Computed values

NH₂/NH-terminated β-Si₃N₄(0001) (6.0 NH₂ nm⁻², 6.0 NH nm⁻²), band of the rock of CH3 bonded to N (the 3rd highest in wavenumber of 4 such; 4 modes per cell) at the reacting site after the step N-H* + HfCp(NMe2)3 → N-Hf(C5H5)(NMe2)2* + HNMe2, in-plane cell area of 1.5 nm²
functional: rev-vdW-DF2
remark: not checked against measurements; the product may have lower forms
infrared intensity (per cell, field normal to the surface): 1.4 km/mol

bixbyite In₂O₃(111) hydroxylated to 3.4 bridging OH groups per nm², band of the bend of OH bonded to three In (the lower in wavenumber of 2 such; one mode per cell) at the reacting site before the step O-H* + MoO2Cl2 → O-MoO2Cl* + HCl, in-plane cell area of 1.8 nm²
functional: PBEsol
remark: not checked against measurements; rough, from few k-points
infrared intensity (per cell, summed over both in-plane directions): 110 km/mol

pristine Si(001)(2×1), band of the Ge-H stretch of GeH bonded to B, Ge and two Si (one mode per cell) at the reacting site after the step BH3(g) → BH2* + H* (at the two atoms of one dimer (bare Ge and bare Ge)), in-plane cell area of 2.4 nm²
functional: PBEsol
remark: not checked against measurements; the product may have lower forms; rough, from few k-points
infrared intensity (per cell, summed over both in-plane directions): 88 km/mol

α-cristobalite SiO₂(101) surface with 4.9 OCH₃/nm², band of the antisymmetric deformation of CH3 bonded to O (mixed with the umbrella of CH3 bonded to O; 16 modes per cell), in-plane cell area of 1.6 nm²
functional: PBEsol
remark: not checked against measurements
infrared intensity (per cell, field normal to the surface): 40 km/mol

AlN(101̄0) slab with a single H adsorbed on every top-layer N and a single NH₂ on every top-layer Al, band of the N-H stretch of weakly hydrogen-bonded NH bonded to three Al (one mode per cell) at the reacting site before the step N-H* + Hf(NEtMe)4 → N-Hf(NEtMe)3* + HNEtMe, in-plane cell area of 0.9 nm²
functional: PBEsol
remark: not checked against measurements; rough, from few k-points
infrared intensity (per cell, summed over both in-plane directions): 290 km/mol

HfO₂(1̄11) (monoclinic, hydroxylated, terminal OH 2.3/nm², bridging OH 2.3/nm²), band of the bend of OH bonded to two Hf (the higher in wavenumber of 2 such; one mode per cell) at the reacting site before the step OH* + CF3COOH → O2CCF3* + H2O, in-plane cell area of 1.3 nm²
functional: rev-vdW-DF2
remark: not checked against measurements
infrared intensity (per cell, field normal to the surface): 0.2 km/mol

Al₂O₃ (amorphous, surface OH: 7.2 nm⁻²), band of the symmetric Al-O stretch of OH bonded to two Al (mixed with the skeletal bend at Al bonded to five O; one mode per cell), in-plane cell area of 1.1 nm²
functional: rev-vdW-DF2
remark: not checked against measurements; one small patch, and a learned potential made the glass; less sure, as it couples to atoms that were held
infrared intensity (per cell, field normal to the surface): 17 km/mol

otherwise H-terminated Ge(110), band of the Ge-H stretch of GeH bonded to three Ge (one mode per cell) at the reacting site before the step PH3(g) → PH2* + H* (at two bonded surface atoms (bare Ge and bare Ge)), in-plane cell area of 1.4 nm²
functional: rev-vdW-DF2
remark: not checked against measurements
infrared intensity (per cell, field normal to the surface): 14 km/mol

H-covered 3C-SiC(001)-2×1, band of the Si-H stretch of SiH bonded to two C and Si (2 modes per cell) at the reacting site before the step CH3(g) + H* → CH4(g) (at a surface Si atom), in-plane cell area of 1.5 nm²
functional: PBEsol
remark: not checked against measurements; rough, from few k-points
infrared intensity (per cell, summed over both in-plane directions): 130 km/mol

zinc-blende ZnS(110), with one H2S for each top Zn, a third of them split into SH and H, band of the S-H stretch of SH bonded to Zn (the lower in wavenumber of 2 such; one mode per cell), 1.2 nm² cell
functional: PBEsol
remark: not checked against measurements
infrared intensity (per cell, field normal to the surface): 8.6 km/mol

TiN(111), with a full layer of NH in the places of the next N, band of the N-H stretch of NH bonded to three Ti (12 modes per cell), in-plane cell area of 0.9 nm²
functional: r2SCAN+rVV10
remark: not checked against measurements; an idealized termination
infrared intensity (per cell, field normal to the surface): 9.4 km/mol

hydroxyl-covered (0001) facet of hexagonal-phase La₂O₃ (10.0 OH/nm²), band of the bend of OH bonded to three La (mixed with the bend of OH bonded to two La; the 5th highest in wavenumber of 6 such; 6 modes per cell), in-plane cell area of 1.2 nm²
functional: r2SCAN+rVV10
remark: not checked against measurements; one of several forms of this termination
infrared intensity (per cell, field normal to the surface): 20 km/mol

clean Si0.5Ge0.5(001)-2×1, band of the bend of SiH bonded to two Ge and Si (2 modes per cell) at the reacting site after the step SiH4(g) → SiH3* + H* (at the two atoms of one dimer (bare Si and bare Si)), in-plane cell area of 2.5 nm²
functional: PBEsol
remark: not checked against measurements; the product may have lower forms
infrared intensity (per cell, field normal to the surface): 0.2 km/mol

bare ruthenium (0001) substrate, band of the torsion of CH3 bonded to Ru and Si (2 modes per cell) at the reacting site before the step Cl* + SiMe3* → SiMe3Cl (earlier: SiMe3Cl dissociates at its bond to Cl), in-plane cell area of 1.0 nm²
functional: PBEsol
remark: not checked against measurements
infrared intensity (per cell, field normal to the surface): 4.3 km/mol